Simulation summary

Calculations on orthorhombic SrH2 ((001) biaxial strain, ε = -2.4%) with PBE (remark: without LO-TO splitting) yield a maximum zone-center phonon frequency (no LO-TO splitting) of 1060 cm-1.

With PET-OMat-S (machine-learned potential), we obtain for ZrSiS4 [R-3m] (remark: without LO-TO splitting) a maximum zone-center phonon frequency (no LO-TO splitting) of 413 cm-1.